First-principles data

## Cu [Fm$\bar{3}$m, no. 225], aluminum impurity atom on the (111) facet, surface: unreconstructed (557), step type: A, terrace width: 12.4 Å, step length per Al: 7.6 Å, substitution site: mid-terrace Cu (top layer)
DFT (PBEsol) results
remark: converged only to about 0.04 eV
change in work function (Φ − Φ$_{clean}$): 0.02 eV

## Ag [Fm$\bar{3}$m, no. 225], adsorbed Cl* on the (111) facet, Cl in a mid-terrace hcp site on unreconstructed vicinal (332), coordinated to 3 terrace Ag, close-packed B-type steps (triangular microfacet), terrace width 13.2 Å, one Cl per 8.6 Å of step
DFT (PBEsol) results
remark: converged only to about 0.04 eV
change in work function (Φ − Φ$_{clean}$): 0.15 eV